Simulation summary

Task: estimate the r2SCAN+rVV10 result for the band of the bend of CH bonded to two C and Ru (mixed with the C-C stretch of CH bonded to two C and Ru; the highest in wavenumber of 5 such; 2 modes per cell) at the reacting site before the step O-Ru(C5H5)* + H2O + H2O → O-Ru(OH)* + CpH + H2O (earlier: RuCp2 binds at O-H and loses Cp as CpH) on SiO2(101) (α-cristobalite, 4.9 single silanols/nm²) (1.6 nm² cell).
Answer: weight of the assigned motion in the band 56 %

Q: What does r2SCAN+rVV10 give for the band of the antisymmetric deformation of CH3 bonded to N (4 modes per cell) at the reacting site after the step SiMe3(NMe2) → SiMe3* + NMe2* on bare β-Si3N4(0001) (1.5 nm² cell) (remark: the product may have lower forms)?
A: The weight of the assigned motion in the band is 77 %.

Q: What does r2SCAN+rVV10 give for the band of the twist of CH2 bonded to three Ru (mixed with the antisymmetric Ru-C stretch of CH2 bonded to three Ru; one mode per cell) at the reacting site after the step Me* → CH2* + H* (earlier: Me is adsorbed alone) on clean Ru(0001) (1.0 nm² cell) (remark: the product may have lower forms)?
A: The weight of the assigned motion in the band is 55 %.